Simulation summary

crystal	theory	result
Σ13(510) grain boundary in Cu, second form, with C for its roomy atom	PET-MAD (a learned potential)	segregation energy per defect -0.79 eV; boundary energy 0.649 J/m²; excess volume 0.377 Å
a Σ13(320) grain boundary in Cu with its roomy atom taken out	PET-MAD (a learned potential)	segregation energy per defect 0.265 eV; excess volume 0.784 Å
Σ9(221) copper grain boundary with sulfur replacing the host atom at the small-volume site in a 2-fold cell	PET-MAD (a learned potential)	segregation energy per defect 0.149 eV; excess volume 0.583 Å
(11-22) ruthenium grain boundary with sulfur in interstice 1 and the compressed host atom removed	r²SCAN	segregation energy per defect -1.56 eV; boundary energy 0.577 J/m²; excess volume 0.813 Å
Σ5(210) grain boundary in molybdenum with oxygen replacing the host atom at the small-volume site	r²SCAN	segregation energy per defect -3.07 eV; boundary energy 0.0293 J/m²; excess volume 0.552 Å
a (10-11) grain boundary in Ru with O for its roomy atom	r2SCAN (relaxing)	segregation energy per defect -0.38 eV; boundary energy 0.13 J/m²; excess volume 1.01 Å; specific resistance 1.049 fΩ m²
second configuration of the Mo Σ7(123) GB with C segregated to interstitial site 2	r2SCAN (relaxing)	segregation energy per defect -1.85 eV; excess volume 0.356 Å; specific resistance 0.8718 fΩ m²
(11-23) ruthenium grain boundary with carbon atoms occupying interstices 1 and 2	PET-MAD (a learned potential)	segregation energy per defect -1.04 eV; boundary energy 0.413 J/m²; excess volume 0.503 Å